Computed values

With ωB97X-D3(BJ), we obtain for the gas-phase abstraction Co(tmeda)Cl2 + OH → Co(CH3N(CH3)CH2CHN(CH3)CH3)Cl2 + H2O (tmeda: tetramethylethylenediamine) a O-H distance (new bond in the second product) of 0.96 Å, a O-H Mayer bond order (new bond in the second product) of 1.00 and a Hirshfeld charge on the O in the second product of -0.33 e.

Calculations on the TS of the oxidative addition MoI4(g) + CH3OH(g) → MoH(CH3O)I4(g) (on the singlet surface) with ωB97X-D3(BJ) (remark: spin-contaminated) yield a O-H distance (breaking bond) of 1.59 Å, a O-H Mayer bond order (breaking bond) of 0.13, a Mo-O distance (forming bond) of 2.03 Å, a Mo-O Mayer bond order (forming bond) of 0.74, a Mo-H distance (forming bond) of 1.68 Å and a Mo-H Mayer bond order (forming bond) of 0.62.

With ωB97X-D3(BJ), we obtain for the gas-phase reaction between Si(OCH3)4 and atomic O yielding Si(OCH2)(OCH3)3 and OH by abstraction a O-H distance (new bond in the second product) of 0.98 Å, a O-H Mayer bond order (new bond in the second product) of 0.99 and a Hirshfeld charge on the O in the second product of -0.17 e.

With ωB97X-D3(BJ), we obtain for the gas-phase abstraction SiH(N(CH3)2)3 + O → Si(N(CH3)2)3 + OH a O-H distance (new bond in the second product) of 0.98 Å, a O-H Mayer bond order (new bond in the second product) of 0.99 and a Hirshfeld charge on the O in the second product of -0.17 e.